First-principles data

| Compound | Symmetry | System | Method | Cubic forces at classical thermal displacements percent of harmonic | Four phonon percent of heat carrying phonons scattering | Tunnelling percent of conductivity |
|---|---|---|---|---|---|---|
| TiNdLiO4 | P4/nmm, tetragonal | temp. 300 K | r²SCAN | 14 | 12 | 13 |
| ZrSr6O8 | Fm-3m, cubic | temp. 300 K | r²SCAN | 16 | 5 | 8 |